First-principles data

* Hf₂ON₂ (space group I4/mmm, No. 139): DFT-r2SCAN energy spacing of the two uppermost valence bands 1.37 eV
* Ca₂TlCs₂Cl₇ (space group I4/mmm, No. 139): r2SCAN+rVV10 energy spacing of the two uppermost valence bands 0.00 eV
* C₁₄H₁₆N₂O₂ (space group P2₁, No. 4): r2SCAN+rVV10 energy spacing of the two uppermost valence bands 0.00 eV
* Cu₅LaBa₂S₆ (space group C2/m, No. 12): DFT-r2SCAN energy spacing of the two uppermost valence bands 0.02 eV
* Li₆NIBr₂ (space group C2/m, No. 12): DFT-r2SCAN energy spacing of the two uppermost valence bands 0.00 eV
* CsAsCl4 (space group P21): r2SCAN+rVV10 energy spacing of the two uppermost valence bands 0.00 eV
* ZnC₂O₄·2H₂O (space group C2/c, No. 15): r2SCAN+rVV10 energy spacing of the two uppermost valence bands 0.00 eV
* Ba2SrBi2 (space group Ibam): r2SCAN+rVV10 energy spacing of the two uppermost valence bands 0.17 eV
* ZnAg₂SiSe₄ (space group I4̄, No. 82): DFT-r2SCAN energy spacing of the two uppermost valence bands 0.12 eV
* ZnTl₃Cl₅ (space group I4/mcm, No. 140): r2SCAN+rVV10 energy spacing of the two uppermost valence bands 0.00 eV
* K3SnTe3 (space group P21/c): r2SCAN+rVV10 energy spacing of the two uppermost valence bands 0.14 eV
* KSb₂PO₁₂S₂ (space group P1̄, No. 2): DFT-r2SCAN energy spacing of the two uppermost valence bands 0.00 eV
* Al₂Ba₃N₄ (space group C2/c, No. 15): DFT-r2SCAN energy spacing of the two uppermost valence bands 0.01 eV
* ZnCsP₃O₉ (space group R3, No. 146): DFT-r2SCAN energy spacing of the two uppermost valence bands 0.00 eV
* NaBaVO4 (space group Cmcm): DFT-r2SCAN energy spacing of the two uppermost valence bands 0.13 eV
* AlRb₂CsSb₂ (space group Ibam, No. 72): r2SCAN+rVV10 energy spacing of the two uppermost valence bands 0.15 eV